Calculated properties

With r2SCAN, we obtain for Al₃GaN₃P (space group Amm2) (at 1.5 GPa) a calculated E_gap of 0.00 eV.